DFT results

Compound  Symmetry  Method  Result
Ga₂Se₅(101̄) slab  C2  r²SCAN  surface energy per unit area 0.05 J/m2
Pr2Mn3CoGe4  P-4m2  r²SCAN  theoretical density 7.12 g cm⁻³; E_compound − E_competing phases 5 meV atom⁻¹; DOS at the Fermi level 0.31 per eV per atom
WN₂  P6₄22  r²SCAN  formation energy from the elements -0.30 eV/atom
TiV2  P-3m1  r²SCAN  K0 118 GPa
NaCl-type ScSb  -  GGA-PBEsol  shear modulus of elasticity 38 GPa; Young modulus 97 GPa
Ni₆InPb  P4/mmm  r²SCAN  shear modulus of elasticity 73 GPa; Young modulus 190 GPa
CoGa₂  P4/mmm  the RPA on formation and cohesion (on r²SCAN's orbitals)  RPA atomization energy per atom 3.48 eV/atom
Mg₆SiO₈  Fm3̄m  r²SCAN+rVV10  formation energy from the elements -3.03 eV/atom